DFT results

FeRh4Si2 (R-3m) by r2SCAN → volume 13.6 Å³ per atom
yttrium rhenium oxide (Y5Re2O12) (C2/m, No. 12) by r2SCAN → volume 13.1 Å³ per atom